Calculated properties

(310)-oriented La5NSe4 surface [I4/m] | r2SCAN meta-GGA | work function 2.2 eV